Computed values

## the reaction RuOF4* + Al* → RuOF3* + AlF* on Ru(0001) precovered with 13.8 Al per nm², 1.02 nm² cell
rev-vdW-DF2 results
remark: the barrier may be too high, as the path starts above the reactants' lowest state; the barrier may be too low, as DFT didn't follow the whole path
ruthenium-fluorine distance in the activated complex (bond being broken): 1.90 Å
transition-state F–Al distance for the bond being formed: 4.96 Å
imaginary frequency of the transition state (magnitude, rigid slab): 40 cm^-1
Q_ads^TS (Bader, net): -3.59 e
ZPE difference between transition state and initial state: -0.04 eV

## the reaction RuF2* → RuF* + F* on Al/Ru-terminated RuAl(110)
rev-vdW-DF2 results
ruthenium-fluorine distance in the activated complex (bond being broken): 2.77 Å
imaginary frequency of the transition state (magnitude, rigid slab): 182 cm^-1
Q_ads^TS (Bader, net): -1.56 e
ZPE difference between transition state and initial state: -0.04 eV